* tetragonal V<sub>2</sub>CrCo in P4/mmm, neutral Co antisite on the Cr site, 32-atom simulation cell: r2SCAN (remark: doubtful) mean outward shift of the defect site's first shell of neighbours 0.011 Å, largest shift of a host atom 0.019 Å
* C15 NbCr2 in Fd-3m, Ta substituting for Cr, 1 in 16: SCAN (remark: doubtful: it includes the strain energy of another functional's geometry) substitution energy 0.2 eV
* orthorhombic ZnGeN<sub>2</sub> (0 1 0) in Pna2<sub>1</sub>, film thickness 12.8 Å: LAK computed band gap 2.2 eV [experimental value: bulk ZnGeN2 (Pna21): band gap = 3.3 eV (approximate value)]
* orthorhombic Ga<sub>4</sub>N<sub>3</sub>As in Pmn2<sub>1</sub>, neutral vacancy on the Ga sublattice (site 1 of 4), 32-atom host supercell, chemical potentials taken from the elemental phases: HSE06 (remark: doubtful: it includes the strain energy of another functional's geometry) formation energy 5.3 eV